Calculated properties

PBEsol ΔSCF on HSE06 geometries run on Si₃N₄/GaN stack with interfaces on the polar GaN faces, Ga atom (bonded to 3 N at 1.92 to 1.98 Å; 1.8 Å from the defect's centre; 0.8 Å into the GaN from the interface at the Ga face (0001) of GaN) at an N vacancy (charge 0; spin moment 1 μB; 1.4 Å into the GaN from the interface at the Ga face (0001) of GaN) in a stack (remark: atoms' shifts narrowly missed their lab check; one small model of the interface) finished: Ga 2p ΔBE (initial-state part, ref. mean BE inside GaN without the defect) = 0.38 eV